{"compound": "diffusion of the pair of substitutional Mo and a vacancy on Si sites along the (011) twin boundary in MnP-type NiSi", "method": "RPBE", "remark": "not checked against measurements; a path might leave an antisite behind", "diffusion barrier along [100] [eV]": 1.56, "diffusion barrier along [01-1] [eV]": 1.47, "migration barrier along the easiest direction, referenced to bulk [eV]": 0.19, "migration barrier in the easiest direction minus the bulk's, plus the segregation energy [eV]": -0.34}
{"compound": "borosilicate glass (4 B : 15 Si) with a single Rh interstitial", "system": "charge state -1, averaged over the lowest-energy site in each cell", "method": "DFT-r2SCAN", "remark": "the glass is a bond-switching model", "Bader charge of Rh [e]": -0.21, "spin moment of the whole cell (N↑ − N↓) [μB]": 0.0}
{"compound": "MgO", "system": "defect pair of N incorporated on the O sublattice and Ga incorporated on the Mg sublattice, charge +1, spin 1/2, about C2v symmetry, nucleus: O with 6 Mg at 2.10 to 2.14 Å, 2.92 Å from the atom with the most spin, mean of 2 alike", "method": "DD-PBE0 on HSE06 geometries", "¹⁷O A_iso [MHz]": -12.4, "¹⁷O anisotropic HFCC A_aniso (A∥ = A_iso + 2A_aniso) [MHz]": -7.61, "¹⁷O quadrupolar coupling constant CQ [MHz]": -0.81, "spin-up minus spin-down electron count in the atom's Voronoi cell [electrons]": 0.043}
{"compound": "amorphous indium zinc oxide with an atomic In:Zn ratio of 1:1", "system": "O atom (bonded to 2 In and 2 Zn; 3.19 Å from the defect) at an O vacancy with one H 2.2 Å away (charge -1; as H on metal; the missing O was bonded to 2 In and 1 Zn; the metals nearest to the vacant site are In at 1.6 Å, In at 1.8 Å, Zn at 2.3 Å, In at 3.2 Å and In at 3.3 Å)", "method": "HSE06 on r2SCAN geometries", "remark": "such values missed their lab check; a learned potential made the glass; the structure isn't a minimum in HSE06; it may ionize in a larger cell; metals trap two of the electrons, and in HSE06 such forms are almost never as stable as charge +1; the sign means little, as η is near 1", "¹⁷O quadrupole coupling constant (C_Q) [MHz]": 2.06}
{"compound": "a Si vacancy near the interface of SiO2 on 4H-SiC(1-100)", "system": "3.7 Å into the 4H-SiC from interface 1, at a site bonded to 4 C", "method": "DFT-r2SCAN", "remark": "one site in one model; the defect moves or rebonds away from this site; the same calculation in HSE06 missed its lab check", "defect level (+2/+1) above EV of 4H-SiC [eV]": 0.82, "defect level (+1/0) above EV of 4H-SiC [eV]": 1.59, "defect level (0/-1) above EV of 4H-SiC [eV]": 1.16}
{"compound": "rhombohedral LaAlO3", "space_group": "R-3c", "system": "Bi on Al's site, in its lowest form at each charge", "method": "DD-r2SCAN", "remark": "rough, as the host's stress is far from linear; not checked against measurements", "pressure derivative of the (+2/0) level position above the valence-band maximum [meV/GPa]": 37, "pressure derivative of the (+2/0) level depth below the conduction-band minimum [meV/GPa]": -45}
{"compound": "InGaZnO4", "space_group": "P2/m, No. 10", "system": "defect pair of an In vacancy and N incorporated on the O sublattice, Ga and Zn ordered in rows, charge -1, spin 1/2, on the In site with 6 O at a mean 2.19 Å and the O site with 1 Ga and 3 In at a mean 2.15 Å, about C1 symmetry, nucleus: Zn with 4 O at 1.93 to 2.10 Å, 2.92 Å from the atom with the most spin", "method": "DFT-HSE06", "remark": "this charge is never the stable one", "zinc-67 nuclear quadrupole coupling constant (NQCC) [MHz]": 21.0, "EFG asymmetry parameter η": 0.30, "spin-up minus spin-down electron count in the atom's Voronoi cell [electrons]": 0.001, "atomic d spin population ρd (PAW sphere) [electrons]": 0.001}
{"compound": "ZnSe", "system": "Ti incorporated on the Zn sublattice, total spin moment of 1 μB in the +1 charge state and 2 μB in the 0 charge state", "method": "HISS", "remark": "such values missed their lab check", "luminescence band width at 0 K for capture of an electron by the defect with charge +1 [eV]": 0.22, "PL FWHM (0 K, hole capture, initial charge 0) [eV]": 0.22}
{"compound": "amorphous Si3N4 with 4.3 F and 4.3 NH per nm²", "system": "etch step (*N)SiF3 + CF4(g) → *N(CF3) + SiF4(g) (CF4 breaking the last Si-N back bond; once the site has reacted with 2 HF), at the Si that starts bonded to F at 1.57, F at 1.58, F at 1.58 and N at 1.67 Å, whose 1.67 Å bond breaks, 1.16 nm² cell", "method": "HSE06-D3(BJ)//r2SCAN+rVV10", "remark": "not checked against measurements; one patch of a glass that a learned potential made; one site of one small amorphous model; the surface is metastable, as it has a lower form", "E_ads = E(surface + reactant) − E(surface) − E(reactant) [eV]": -0.26}
{"compound": "aqueous cleavage of the Si-N bond of Si(SiH3)2(NH2)-NHSiH3 (a cluster model of silicon-rich nitride) by HF with H3O⁺", "system": "microsolvated by 3 additional H2O, c(preassociated etchant) = 1 mol/L, associative path", "method": "B3LYP-D4/C-PCM", "remark": "this method missed its lab check; probably overstates the barrier, as another protonated group would leave first; rough, as its top isn't a saddle; ωB97M-V's Si-N barriers are far below those from measured etch rates", "free energy rise between the two structures that determine the ωB97M-V barrier (25 °C) [kJ/mol]": 18.7}
{"compound": "LaCl3(10-10) facet", "system": "reaction La* + Cl* + HCOOH(g) → La(HCOO)* + HCl(g) at a top La atom (originally bonded to 8 Cl), 1.96 nm² surface cell", "method": "rev-vdW-DF2//r2SCAN+rVV10", "remark": "not checked against measurements", "ΔE of ligand uptake [eV]": -0.31}
{"compound": "bimolecular gas-phase abstraction step CF3 + SiH3N(CH3)2 → CHF3 + SiH3N(CH2)(CH3)", "method": "CCSD(T)//ωB97X-D3(BJ)", "remark": "the same calculation in ωB97M-V missed its lab check on activation energies", "activation enthalpy at 298 K relative to the separated reactants on the doublet surface [kJ/mol]": 21.1}
{"compound": "aminated (001)-oriented monoclinic HfO2 with surface densities of 3.8 nm⁻² for bridging NH2 and 3.8 nm⁻² for bridging OH", "system": "C atom (bonded to 3 H and C; C-C 1.50 Å) of intact adsorbed acetylacetone (enol), 0.95 nm⁻² coverage", "method": "HSE06 ΔSCF on r2SCAN+rVV10 geometries", "remark": "its lab check passed, but had no case like this; the surface is metastable, as it has a lower form; at best metastable, as a reacted form is lower", "C 1s BE (vs. E_vac of the adsorbate-free surface, one-point calibration to experiment) [eV]": 290.36}
{"compound": "SiH2I2 on Co/Si-terminated CoSi(100) with 20.5 preadsorbed Co atoms/nm²", "system": "surface cell area 1.17 nm²", "method": "rev-vdW-DF2", "remark": "an adsorbed state may be short-lived; it may split as it lands", "net Bader charge of the adsorbate [e]": 0.08, "adsorption-induced work function shift Δφ [eV]": -0.96, "maximum harmonic vibrational wavenumber of the adsorbate [cm-1]": 2150}
{"compound": "ferroelectric Pca2_1 ZrO2(111) film sandwiched between Ru(0001) electrodes under short-circuit conditions", "system": "6 cation planes thick, hcp Ru strained to fit the film, abrupt single-domain model, polarization counted from cubic fluorite, with 1 O added for each outermost cation at its top interface, at the top electrode", "method": "TASK on r2SCAN+rVV10 geometries", "remark": "the same calculation in r2SCAN+rVV10 missed its lab check; includes any change in the interface's bonding", "change in electron Schottky barrier height on polarization reversal (P away from minus toward the electrode) [eV]": 0.37}
{"compound": "cerium-doped tetragonal-phase ZrO2 (P42/nmc), doping level 12.5% of cation sites", "system": "coherent with the (111) plane of the polar phase at 0% biaxial strain, in its own most stable orientation, one SQS supercell (Zr28Ce4O64)", "method": "DFT-PBEsol", "remark": "the same calculation in r2SCAN+rVV10 missed its lab check", "ΔE relative to the polar Pca2_1 film [meV per formula unit]": 6.2}
{"compound": "Si(110) with adsorbed H covering the rest of the surface", "system": "band of the Si-H stretch of SiH bonded to Ge and two Si (one mode per cell) at the reacting site after the step GeH4(g) → GeH3* + H* (at two bonded surface atoms (bare Ge and bare Ge)), cell area 1.3 nm²", "method": "rev-vdW-DF2", "remark": "the product may have lower forms", "harmonic vibrational wavenumber ν̃ [cm-1]": 2072}
{"compound": "pristine Ir(111) slab", "system": "band of the skeletal bend at N bonded to two C and two Ir (mixed with the antisymmetric Ir-N stretch of N bonded to two C and two Ir; skeletal bend at Ir bonded to 9 Ir and N; the lower in wavenumber of 2 such; one mode per cell) at the reacting site after the step SiMe3* → SiMe2* + Me* (earlier: SiMe3(NMe2) dissociates at its bond to NMe2), cell area 1.0 nm²", "method": "r2SCAN+rVV10", "remark": "such values missed their lab check in r2SCAN+rVV10; the product may have lower forms", "harmonic vibrational wavenumber ν̃ [cm-1]": 437, "vibrational wavenumber in the harmonic approximation with hydrogen exchanged for deuterium [cm-1]": 388}
{"compound": "GaN(10-10) terminated with one F per top Ga and one H per top N, after adsorption of 1.0 HF per nm²", "system": "0.99 nm² surface cell", "method": "r2SCAN+rVV10", "⟨q_Bader⟩, added H, CN_F = 1 [e]": 0.76, "d_H-F (avg.), added H bound to 1 F [Å]": 0.946}
{"compound": "amorphous Ga-Zn oxide (Ga:Zn = 1:1)", "system": "O atom (bonded to 4 Zn; 1.65 Å from the defect) at interstitial H (charge +1; as a hydroxyl; nearest metals Ga at 2.4 Å, Zn at 2.6 Å, Zn at 2.6 Å, Ga at 2.6 Å and Zn at 2.7 Å)", "method": "DFT-r2SCAN", "remark": "not checked against measurements; a learned potential made the glass; without the cell's charged background, about 0.2 eV higher per unit of positive charge; with the core hole its sign may differ", "initial-state ΔBE(O 1s) vs. the O mean in the defect-free film [eV]": 0.05, "O 1s binding energy shift in the initial-state approximation, relative to the same atom without the defect [eV]": 0.34}
{"compound": "Zr diffusing along a symmetric Σ5 (310)[001] tilt boundary in BCC molybdenum", "method": "DFT-r2SCAN", "remark": "this method missed its lab check", "excess energy of Zr on a substitutional site over the most favorable Zr configuration there [eV]": 0.00, "relative stability of the Zr_Mo–V_Mo pair (energy above the most stable Zr state there) [eV]": 1.04, "Zr interstitial(cy) energy relative to the Zr ground-state configuration there [eV]": 2.07}
{"compound": "clean (101)-oriented anatase-type TiO2 surface", "system": "surface Ti atom (bonded to 5 O, and to F of the adsorbate; 0.8 Å below the adsorbate-free surface's top heavy atom) beside reacted SiF4 (split into F3Si (on O and Ti) and F (on Ti)), 0.86 nm⁻² coverage", "method": "r2SCAN ΔSCF on r2SCAN+rVV10 geometries", "remark": "its lab check passed, but had no case like this; other products may be lower; less sure for a transition metal in a compound", "titanium 2p3/2 core-electron binding energy shift (ΔCEBE) from the same level in the substrate [eV]": -0.07, "Ti 2p3/2 initial-state shift vs. the substrate line [eV]": -0.30, "ΔBE_final(Ti 2p3/2) vs. substrate peak [eV]": 0.23}
{"compound": "bare Cu(110)", "system": "ordered monolayer of the phosphonic acid C4H11O3P (R-PO(OH)2 → RPO3H* + ½ H2, R = butyl), 4.46 molecules per nm², 2 per cell", "method": "rev-vdW-DF2", "remark": "not checked against measurements; a thicker slab binds a little more weakly", "SAM formation energy per molecule vs the unfunctionalized surface and gas-phase precursor (negative if exothermic) [eV]": -2.23, "grafting energy per unit area from the vapour onto the ungrafted surface (negative = favourable) [eV/nm²]": -9.9}
{"compound": "substitutional Mo on one Al site 2.9 Å below the Al-terminated NiAl(100) surface", "method": "BEEF-vdW on rescaled rev-vdW-DF2 geometries", "remark": "the same calculation in rev-vdW-DF2 missed its lab check on pure metals; the clean slab may be magnetic", "reaction energy ΔE for host + Mo(s) → Mo-substituted host + Al(s) [eV]": 2.18}
{"compound": "theta-Al2O3", "space_group": "C2/m, No. 12", "system": "defect pair of an Al vacancy and Y incorporated on the Al sublattice, in the lowest-lying minimum on its diffusion path", "method": "DFT-HSE06", "remark": "a rival form or path lies close; not checked against measurements", "min eig(Pij), elastic dipole tensor, q = -3, EF − E_VBM = 0 (positive for expansion) [eV]": -6.8, "P2 (principal elastic dipole components ordered P1 ≤ P2 ≤ P3, positive = expansive), q = -3, EF = E_VBM [eV]": 19.0, "maximum eigenvalue of the elastic dipole tensor Pij for q = -3 and EF = E_VBM (positive = expansive) [eV]": 31.5}
{"compound": "gaseous C2N2", "system": "name: cyanogen", "method": "G0W0@ωB97X-D3(BJ)//ωB97X-D3(BJ)", "remark": "not checked against measurements", "ionisation energy of occupied level 5, counted from the highest, degenerate levels grouped [eV]": 24.0, "ionisation energy of occupied level 6, counted from the highest, degenerate levels grouped [eV]": 30.2, "ionisation energy of occupied level 7, counted from the highest, degenerate levels grouped [eV]": 30.8}
{"compound": "ordered ZnSe0.25S0.75", "space_group": "P-43m, No. 215", "system": "interstitial C atom, ordered alloy", "method": "r2SCAN with HSE06 band edges", "remark": "a lower state may be missing", "zero-phonon transition energy for electron capture by the q = +1 defect [eV]": 1.88, "relaxation energy for electron capture in charge state +1 [eV]": 0.49, "avg. phonon energy (e⁻ capture at q = +1) [meV]": 53, "lower limit of the Huang-Rhys parameter for electron capture at q = +1": 9.2, "configuration-coordinate crossing-point barrier for electron capture by the +1 charge state [eV]": 0.99, "luminescence band width at 300 K for capture of an electron by the defect with charge +1 [eV]": 0.43}
{"compound": "zinc-blende GaP", "space_group": "F-43m", "system": "O on P's site next to S on P's site, charge +1, spin 1/2, about Cs symmetry, nucleus: Ga with 2 P at 2.37 Å and 1 S at 2.46 Å, with the most spin", "method": "DD-PBE0 on HSE06 geometries", "remark": "this charge is never the stable one", "spin-up minus spin-down electron count in the atom's Voronoi cell [electrons]": 0.392}
{"compound": "Ga DB (N_3 back-bonds) with added H, Si3N4 on polar GaN, near-interface", "system": "depth 0.6 Å in the GaN, Ga-polar (0001) face against Si3N4, interface 1", "method": "DFT-r2SCAN", "remark": "one site in one model; one charge is only metastable; a lower structure may be missing; the passivant doesn't stay bonded at the defect; a form with H as a separate proton is probably lower; the defect moves or rebonds away from this site; the same calculation in HSE06 missed its lab check", "(0/-2) charge transition level above the VBM of GaN [eV]": 2.53}
{"compound": "VN", "space_group": "P-6m2", "system": "dissolved Mo, rich limits set by the pure elements or spontaneous vacancies, ignoring other compounds", "method": "PBEsol on r2SCAN geometries", "remark": "the same calculation in r2SCAN missed its lab check", "equilibrium activation energy for diffusion by the V vacancy mechanism, relative to its most stable site (V-rich limit) [eV]": 7.43, "activation energy for V-vacancy-mediated diffusion at equilibrium under N-rich conditions, referenced to the most stable site [eV]": 4.67}
{"compound": "a (100) superlattice of rutile TiO2 and HfO2", "system": "7 and 1 cation planes in turn, stress-free, space group P2/m, the ideal rutile cell's axes", "method": "PBEsol on r2SCAN+rVV10 geometries", "remark": "this method missed its lab check; the rutile cell can't hold a distortion that may lower it", "high-frequency dielectric constant along a": 7.04, "bb component of the electronic dielectric tensor": 7.11, "high-frequency dielectric constant along c": 8.33}
{"compound": "gaseous ZnMe(dmae)", "system": "name: (2-dimethylaminoethoxo)(methyl)zinc", "method": "G0W0@ωB97X-D3(BJ)//ωB97X-D3(BJ)", "remark": "not checked against measurements", "ionisation energy of occupied level 14, counted from the highest, degenerate levels grouped [eV]": 16.5, "ionisation energy of occupied level 15, counted from the highest, degenerate levels grouped [eV]": 17.0, "ionisation energy of occupied level 16, counted from the highest, degenerate levels grouped [eV]": 17.1, "ionisation energy of occupied level 17, counted from the highest, degenerate levels grouped [eV]": 19.4, "ionisation energy of occupied level 18, counted from the highest, degenerate levels grouped [eV]": 21.2, "ionisation energy of occupied level 19, counted from the highest, degenerate levels grouped [eV]": 21.3}